Simulation summary

Crystal  Case  Functional  Remark  Result
hydroxylated (101) face of α-cristobalite (SiO2) bearing 4.9 Q³ silanols per nm²  etch step (*O)3Si(NH2) + HF(g) + H2O(g) → (*O)2SiF(NH2) + *OH + H2O(g) (HF breaking the Si-O back bond, with H2O as the proton's relay), computational cell spanning 1.63 nm² in the surface plane  r2SCAN+rVV10  -  highest occupied level of the slab (before the step, relative to vacuum) -7.46 eV; lowest unoccupied level of the slab (before the step, relative to vacuum) -1.41 eV; highest occupied level of the slab (after the step, with any gaseous product gone, relative to vacuum) -7.64 eV; lowest unoccupied level of the slab (after the step, with any gaseous product gone, relative to vacuum) -1.40 eV
Si(100)-(2×1) fully terminated by H–Si–Si–NH2 dimers, all oriented the same way along the row  reaction N-H* + Zr(NMe2)4 → N-Zr(NMe2)3* + HNMe2 (first ligand exchange), calculated in a cell of 1.18 square nanometers  r2SCAN+rVV10  its k-points omit Γ, so the gap may be too wide  highest occupied level of the slab (before the step, relative to vacuum) -4.53 eV; lowest unoccupied level of the slab (before the step, relative to vacuum) -3.01 eV; highest occupied level of the slab (after the step, with any gaseous product gone, relative to vacuum) -4.08 eV
β-Si3N4(0001) with 6.0 OH and 6.0 NH per nm²  full inhibitor layer of (dimethylamino)trimethylsilane (bound by SiMe3(NMe2) + H* → SiC3H9* + C2H7N), 1.50 nm² cell, 2.0 molecules per nm²  r2SCAN+rVV10  one edge is a state of the slab's back; the slab has a lower form  highest occupied level of the slab (relative to vacuum) -5.50 eV; lowest unoccupied level of the slab (relative to vacuum) -0.82 eV
CoCl2(10-14) with one added CoCl2 unit  1.49 nm² cell  HSE06-D3(BJ)//r2SCAN+rVV10  -  highest occupied level of the slab (relative to vacuum) -7.76 eV; lowest unoccupied level of the slab (relative to vacuum) -4.35 eV
hydroxylated m-HfO2 (-111) surface, terminal OH density 2.3 nm⁻² and bridging OH density 2.3 nm⁻², following replacement of 1.5 OH nm⁻² by Cl  simulation cell with a 1.31 nm² cross-section parallel to the surface  HSE06//r2SCAN+rVV10  -  highest occupied level of the slab (relative to vacuum) -7.60 eV; lowest unoccupied level of the slab (relative to vacuum) -1.81 eV
initially clean monoclinic ZrO2(-111) with 5.3 HCl per nm² adsorbed  simulation cell with a 1.33 nm² cross-section parallel to the surface  r2SCAN+rVV10  a rebuilt layer, which a real surface needn't reach  highest occupied level of the slab (relative to vacuum) -7.86 eV; lowest unoccupied level of the slab (relative to vacuum) -4.01 eV
H-covered diamond(111)  neutral Ge atom on C's site, calculated in a cell of 0.88 square nanometers  r2SCAN+rVV10  its k-points omit Γ, so the gap may be too wide  highest occupied level of the slab (with Ge in the third atomic layer, relative to vacuum) -3.61 eV; lowest unoccupied level of the slab (with Ge in the third atomic layer, relative to vacuum) -0.59 eV; highest occupied level of the slab (with Ge in the fourth atomic layer, relative to vacuum) -3.65 eV; lowest unoccupied level of the slab (with Ge in the fourth atomic layer, relative to vacuum) -0.60 eV
pristine GaN(10-10)  etch step *NH2 + *NH → *N + NH3(g) (NH3 forming from NH2 and a neighbouring NH; once the site has reacted with 3 HCl), computational cell spanning 0.99 nm² in the surface plane  r2SCAN+rVV10  the initial surface may have a lower form  highest occupied level of the slab (before the step, relative to vacuum) -6.98 eV; lowest unoccupied level of the slab (before the step, relative to vacuum) -4.90 eV
(10-10) surface of AlN with one NH2 group on each outermost aluminum atom and one hydrogen atom on each outermost nitrogen atom  reaction N-AlMe2* + NH2 → N-AlMe(CH2)* + NH3 (hydrogen abstraction by a radical; following N-H* + AlMe3 → N-AlMe2* + CH4; the grafted Al is bonded to one N and one NH2 of the surface), calculated in a cell of 0.93 square nanometers  r2SCAN+rVV10  -  highest occupied level of the slab (after the step, with any gaseous product gone, relative to vacuum) -5.34 eV; lowest unoccupied level of the slab (after the step, with any gaseous product gone, relative to vacuum) -2.52 eV; change in the cell's outward dipole (after the step, with any gaseous product gone, from the surface before the step) 0.02 e Å
hydroxylated (0001) surface of wurtzite ZnO with 5.6 bridging OH groups per nm²  inhibitor layer of aniline (bound by aniline + OH* → C6H6N* + H2O), surface cell area 1.44 nm², 0.7 molecules nm⁻²  r2SCAN+rVV10  -  highest occupied level of the slab (relative to vacuum) -4.23 eV; lowest unoccupied level of the slab (relative to vacuum) -3.23 eV
(110)-oriented rutile TiO2 with a bare surface  simulation cell with a 1.15 nm² cross-section parallel to the surface  r2SCAN+rVV10  one edge is a state of the slab's back; sensitive to the slab's thickness  highest occupied level of the slab (relative to vacuum) -7.53 eV; lowest unoccupied level of the slab (relative to vacuum) -5.26 eV
H-adsorbed Ge(100) (θ = 12.5 H/nm², clean starting surface: p(2×2), buckled dimers)  simulation cell with a 1.28 nm² cross-section parallel to the surface  r2SCAN+rVV10  a rebuilt layer, which a real surface needn't reach; this method missed its lab check on level shifts  highest occupied level of the slab (relative to vacuum) -4.91 eV; lowest unoccupied level of the slab (relative to vacuum) -3.27 eV
monolayer MoS2, after adsorbing 5.7 F per nm²  1.40 nm² cell  r2SCAN+rVV10  a rebuilt layer, which a real surface needn't reach; its electronic state is in doubt  highest occupied level of the slab (relative to vacuum) -6.33 eV; lowest unoccupied level of the slab (relative to vacuum) -6.05 eV
Si0.5Ge0.5(100), with OH on each dimer's Si and H on its Ge, on alternate sides of the row  etch step (*Ge)(*GeH)(*Si)Si(OH) + HF(g) + H2O(g) → (*GeH)(*Si)SiF(OH) + *GeH + H2O(g) (HF breaking the Si-Ge back bond, with H2O as the proton's relay), at the Si that starts bonded to O at 1.66, Si at 2.36, Ge at 2.39 and Ge at 2.47 Å, whose 2.39 Å bond breaks, 1.22 nm² cell  r2SCAN+rVV10  its k-points omit Γ, so the gap may be too wide; one random arrangement of the alloy  highest occupied level of the slab (before the step, relative to vacuum) -4.72 eV; lowest unoccupied level of the slab (before the step, relative to vacuum) -3.24 eV; highest occupied level of the slab (after the step, with any gaseous product gone, relative to vacuum) -4.84 eV
hydroxylated (0001) surface of α-Al2O3 (15.3 bridging OH per nm²) after OH-to-Cl exchange of 10.2 per nm²  simulation cell with a 1.37 nm² cross-section parallel to the surface  HSE06//r2SCAN+rVV10  a rebuilt layer, which a real surface needn't reach  highest occupied level of the slab (relative to vacuum) -8.70 eV; lowest unoccupied level of the slab (relative to vacuum) -3.23 eV
bare CaO(100)  1.37 nm² cell  HSE06-D3(BJ)//r2SCAN+rVV10  -  highest occupied level of the slab (relative to vacuum) -4.85 eV; lowest unoccupied level of the slab (relative to vacuum) -0.83 eV
a-Si2N2O slab carrying 1.7 NH2, 3.4 OH and 3.4 NH per nm² of surface  etch step (*O)SiF3 + HF(g) → *OH + SiF4(g) (HF breaking the last Si-O back bond; once the site has reacted with 2 HF; the site also has a dative bond to *NH2), at the Si that starts bonded to F at 1.64, F at 1.64, F at 1.67, N at 1.75 and O at 1.77 Å, whose 1.77 Å bond breaks, 1.18 nm² cell  r2SCAN+rVV10  one patch of a glass that a learned potential made; one site of one small amorphous model; the reference surface relaxed to a lower form; the surface is metastable, as it has a lower form  highest occupied level of the slab (before the step, relative to vacuum) -6.08 eV; lowest unoccupied level of the slab (before the step, relative to vacuum) -1.62 eV